compound & symmetry & system & functional & remark & d$_{NN}$(Si–N) at q = +7 [Å] & Δr(Si) from the lattice site, q = +7 [Å] & d$_{NN}$(Si–N) at q = +5 [Å] & Δr(Si) from the lattice site, q = +5 [Å] & d$_{NN}$(Si–N) at q = +1 [Å] & Δr(Si) from the lattice site, q = +1 [Å] \\
\hline
N$_{5}$Ta$_{3}$ & Cmcm, no. 63 & Si substituting for N (Si$_\text{N}$), on the 8f site with 4 Ta neighbours at a mean 2.12 Å & DD-RSH-CAM & this charge state isn't settled & 1.73 & 1.89 & 1.69 & 2.81 & 1.84 & 2.28 \\